| formula | space group | system | theory | remark | result | experimental value |
|---|---|---|---|---|---|---|
| 3C-SiC | F-43m | Sb substituting for Si, 1 in 27 | DFT-PBE | doubtful: it includes the strain energy of another functional's geometry | substitutional energy 4.17 eV | - |
| L12 Ag3In | Pm-3m | neutral H interstitial, 32-atom cell | DFT (LDA) | - | largest displacement magnitude among host-lattice atoms 0.040 angstrom | - |
| InAl3O6 | R3 | N at the O position (4-fold site), 16.7% N | RPBE | - | calculated widest gap in the density of states around EF 2.135 eV; calculated E_LUMO − E_HOMO 0.419 eV | - |
| beta-Y2Si2O7 | C2/m | - | HSE03 | - | calculated smallest valence-to-conduction band gap at the same k-point 6.390 eV | - |
| (110) rock-salt lead selenide surface | - | 8.8 Å film | DFT-PBE | - | E_vac − E_CBM 3.56 eV | PbSe (Fm-3m): electron affinity = 4.2 eV |
| (001) α-zinc diphosphide surface | P4_32_12 | 9.2 Å film | DFT-PBE | doubtful: it includes the strain energy of another functional's geometry | γ_surf 0.50 J m⁻² | - |
| (010) WMo surface | Cmmm | 8.9 Å film | revPBE | - | electronic density of states near the Fermi level (within about 0.2 eV) 0.771 states/eV per atom | - |
| (010) CrB-type YGe surface | - | 10.8 Å film | DFT-PBEsol | - | electronic density of states near the Fermi level (within about 0.2 eV) 0.530 states/eV per atom | - |
| β-silicon nitride | - | - | HSE06@PBE | - | calculated smallest valence-to-conduction band gap at the same k-point 6.051 eV | Si3N4 (c (cubic), Fd-3m): band gap = 4.8 eV |
| (11-20) Mg2Zn3S3Se2 surface | R3m | 7.9 Å film | PW91 | - | calculated bandgap energy 2.91 eV | - |
| (100) CuBiOTe surface | P4/nmm | 8.0 Å film | DFT-PBEsol | - | γ_surf 0.41 J m⁻² | - |
| (010) ZrVSe4 surface | Pc | 6.3 Å film | DFT-PBEsol | - | nearest-neighbor distance averaged over all atoms 2.403 angstrom; geometric slab thickness excluding atomic radii 6.396 angstrom; shortest interatomic distance 2.332 angstrom | - |